Calculated properties

Within HSE06 at r2SCAN's lattice, a C–Sc defect pair (C(O)–Sc(Hf)) in HfZrO₄ (Pc, No. 7) (C1-symmetry defect of charge +1 at a 3-fold coordinated oxygen site, polar orthorhombic structure with alternating (001) layers of hafnium and zirconium) (remark: the structure may be metastable in r2SCAN; the ground state's spin is unsure) is found to have a length of the shortest C–O bond at the defect center in a supercell of 96 lattice sites with single-k-point sampling of 1.424 Å.